r2SCAN run on Au atom occupying an Ni site in amorphous Ni55W45, mean across local environments, one per site (remark: not checked against measurements; a learned potential made the glass; only 1 site gave a value; sites were chosen for an easy hop of the host's atom) finished: binding energy to a neighbouring Ni vacancy (positive if they attract) = -0.15 eV